Cs6Lu8O12(O2)3 [P-1, #2] by r2SCAN0 → calculated E_g (direct) 4.57 eV, ρ 7.14 g cm⁻³